{"formula": "Li2ICl", "sg": "P4/mmm", "xc": "PET-OMAD-S (machine-learned potential)", "remark": "doubtful: the cell and its end members may not have kept one structure", "alloy formation enthalpy from the Fm-3m parent compounds LiCl and LiI [meV atom⁻¹]": 78.62}